Calculated properties

DFT (LDA) run on Zn4MgSSe4 (R3m, #160) finished: direction-averaged hole mass mh (harmonic mean) = 0.326 m_e
DFT-r2SCAN run on Mg6SeTe5 (R3, #146) finished: direction-averaged hole mass mh (harmonic mean) = 0.541 m_e
HSE06+D3(BJ) run on Ga2S5 (C2/m) finished: direction-averaged hole mass mh (harmonic mean) = 0.453 m_e, Voigt–Reuss–Hill shear modulus = 19.19 GPa, isotropic Young's modulus in the Voigt–Reuss–Hill (VRH) scheme = 46.69 GPa, Γ-point frequency of the computational cell's topmost phonon branch = 433.6 cm⁻¹, Hill-averaged Poisson ratio = 0.217
DFT-PBEsol run on BiK2YSeS3 (Pm, #6) (remark: doubtful) finished: direction-averaged hole mass mh (harmonic mean) = 0.600 m_e
DFT (LDA) run on KNaCdSe2 (I-4m2) finished: direction-averaged hole mass mh (harmonic mean) = 0.258 m_e, Voigt–Reuss–Hill shear modulus = 10.12 GPa, isotropic Young's modulus in the Voigt–Reuss–Hill (VRH) scheme = 27.42 GPa, C11 = 62.62 GPa, C12 = 16.88 GPa
DFT-r2SCAN run on ordered Cd0.25Mg0.75O (Cmmm, #65) (remark: doubtful) finished: direction-averaged hole mass mh (harmonic mean) = 1.371 m_e
r²SCAN+rVV10 run on WMoSe2Te2 (P-6m2, #187) (remark: doubtful) finished: direction-averaged hole mass mh (harmonic mean) = 0.964 m_e
DFT (LDA) run on TlLi2SbBr6 (R-3, #148) finished: direction-averaged hole mass mh (harmonic mean) = 0.466 m_e
optB88-vdW run on Ca2P2O7 (C2/m, #12) finished: direction-averaged hole mass mh (harmonic mean) = 2.496 m_e
PBEsol+D3(BJ) run on ordered CdSe0.2Te0.8 (Imm2, #44) finished: direction-averaged hole mass mh (harmonic mean) = 0.159 m_e
HISS run on Al3BN2P2 (P-4m2, #115) (remark: doubtful) finished: direction-averaged hole mass mh (harmonic mean) = 0.426 m_e
optB88-vdW run on Zn4CaSe5 (I-4m2, #119) finished: direction-averaged hole mass mh (harmonic mean) = 0.716 m_e
DFT-r2SCAN run on Zn2ZrTiO6 (R3) finished: direction-averaged hole mass mh (harmonic mean) = 2.618 m_e
HISS run on Ga4SiGeSe2 (I-4, #82) finished: direction-averaged hole mass mh (harmonic mean) = 0.205 m_e, Voigt–Reuss–Hill shear modulus = 40.96 GPa, isotropic Young's modulus in the Voigt–Reuss–Hill (VRH) scheme = 102.0 GPa, Γ-point frequency of the computational cell's topmost phonon branch = 411.2 cm⁻¹, mixing energy relative to Ga2SiSe and Ga2GeSe in the I-42d structure = 0.302 meV atom⁻¹, Hill-averaged Poisson ratio = 0.245
r²SCAN+D3(BJ) run on LiH3SO (C2/m, #12) finished: direction-averaged hole mass mh (harmonic mean) = 1.598 m_e, Γ-point frequency of the computational cell's topmost phonon branch = 3789 cm⁻¹
HSEsol run on RhCsFrF5 (Pmmm, #47) finished: direction-averaged hole mass mh (harmonic mean) = 5.011 m_e, Voigt–Reuss–Hill shear modulus = 15.17 GPa, isotropic Young's modulus in the Voigt–Reuss–Hill (VRH) scheme = 38.37 GPa, Γ-point frequency of the computational cell's topmost phonon branch = 541.1 cm⁻¹, Hill-averaged Poisson ratio = 0.265, longitudinal sound velocity vl (polycrystalline) = 3.002 km/s